Calculated properties

TiRh5 [Cmmm], (100) surface, 3.8 Å film; r²SCAN; DOS within ~0.2 eV of EF: 1.690 states/eV per atom
monoclinic TiNb4 [C2/m], (100) slab, film thickness 6.7 Å; GGA-PBEsol; DOS within ~0.2 eV of EF: 1.280 states/eV per atom
hexagonal Sc4ZnC2Bi [P-6m2], (11-20) slab, film thickness 6.7 Å; r²SCAN; DOS within ~0.2 eV of EF: 0.331 states/eV per atom
orthorhombic CdSn2S3 [Imm2]; rVV10; DOS within ~0.2 eV of EF: 0.038 states/eV per atom
monoclinic Sr2Au3Ag [Cm]; HSE; DOS within ~0.2 eV of EF: 0.269 states/eV per atom
NbSe4 [P4/mcc], (100) surface, 11.8 Å film; GGA-PBEsol; DOS within ~0.2 eV of EF: 0.435 states/eV per atom
monoclinic Au3Ag4In2 [C2/m]; OFR2; DOS within ~0.2 eV of EF: 0.303 states/eV per atom
Ti2Ga [Cmcm], (001) surface, 9.1 Å film; LDA; DOS within ~0.2 eV of EF: 1.467 states/eV per atom
Ag3Sn, (100) thin film, ~9 Å thick ({11-20} of the parent hexagonal lattice); N12 (remark: doubtful); DOS within ~0.2 eV of EF: 0.457 states/eV per atom
WIr, (110) thin film, ≈8-Å-thick layer, film plane {100} in the underlying cubic frame; WC; DOS within ~0.2 eV of EF: 0.914 states/eV per atom
ZrPtGe [P63mc], (11-20) surface, 6.4 Å film; r2SCAN+SOC; DOS within ~0.2 eV of EF: 0.738 states/eV per atom
hexagonal La2Zn3Al6 [P-62m], (10-10) slab, film thickness 6.7 Å; mBEEF; DOS within ~0.2 eV of EF: 0.631 states/eV per atom